Simulation summary

Calculations on the dissociation of cyclo[CH(SiCl$_{3}$)CHCHCHCH]* into cyclo[CH(SiCl$_{2}$)CHCHCHCH]* and Cl* on the Si-terminated (112) surface of tetragonal MoSi$_{2}$ with optB88-vdW//rev-vdW-DF2 (remark: the same calculation in rev-vdW-DF2 missed its lab check) yield an activation barrier from the adsorbed reactant of 1.61 eV and an energy of the transition state relative to the gas-phase reactant of -0.37 eV. With PBEsol on r2SCAN+rVV10 geometries, we obtain for an unsupported (100) nanosheet comprising 8 cationic layers of t-HfO$_{2}$ (P42/nmc) (Miller indices referred to a 3.6 × 3.6 × 5.2 Å cell, under +3% biaxial strain, clean surfaces) (remark: not checked against measurements; the film left that phase as it relaxed, and what it became depends on the search) an excess energy per surface area (mean of both faces, relative to the equally strained crystal) of 1.228 J/m², an energy relative to the bulk monoclinic (P21/c) phase without strain of 559.7 meV per cation and a magnitude of the difference between its faces' vacuum levels of 0.00 eV.